{"formula": "KNaAu₂Te₂", "sg": "Ibam, no. 72", "xc": "vdW-DF3-opt2", "theoretical band gap [eV]": 1.5}
{"formula": "CdGa₂I₂Br₆", "sg": "P-3, no. 147", "xc": "DFT (r2SCAN)", "theoretical band gap [eV]": 2.4}
{"formula": "ScSBr", "sg": "Pmmn", "xc": "hybrid DFT (HSE06)", "theoretical band gap [eV]": 3.2}
{"formula": "Ba₂PBr", "sg": "R-3m, no. 166", "xc": "G0W0 with spin-orbit coupling", "theoretical band gap [eV]": 2.3}